Simulation summary

Ga2TeS (P63mc) by HSE06+D3 -> lattice constant a 3.845 Å, lattice constant c 16.71 Å, density 4.645 g/cm³, mean distance to the nearest neighbour 2.470 Å, shortest distance from S to its first shell of neighbours 2.416 Å, longest distance from S to its first shell of neighbours 2.416 Å
orthorhombic Al3P2As (C222) by r2SCAN -> lattice constant a 5.539 Å, lattice constant b 16.61 Å, lattice constant c 5.539 Å, density 2.838 g/cm³, mean distance to the nearest neighbour 2.387 Å, shortest distance from P to its first shell of neighbours 2.375 Å